First-principles data

1. Sc8Ni6InSn [P2/m, No. 10]: LDA (remark: doubtful: it includes the strain energy of another functional's geometry) energy of formation -0.49 eV per atom
2. ScGe2TaO8 [I-4m2]: PBEsol elastic constant C44 88.49 GPa, highest zone-centre vibration of the computed cell 909.9 cm⁻¹, Poisson's ratio (Hill average) 0.316, longitudinal speed of sound in a polycrystal 7.324 km/s, transverse speed of sound in a polycrystal 3.796 km/s, elastic Debye temperature 565.7 K
3. Hf3CSb (1 0 0) surface [Cmcm, No. 63], 7.0 Å film: r2SCAN density of states within about 0.2 eV of the Fermi level 0.620 states/eV per atom
4. NaNiO2 (0 1 0) surface [P21/c, No. 14], 4.5 Å film: PBEsol+U+SOC density of states within about 0.2 eV of the Fermi level 0.415 states/eV per atom, largest spin moment on one atom 1.429 μB, largest orbital moment on one atom, in size 0.204 μB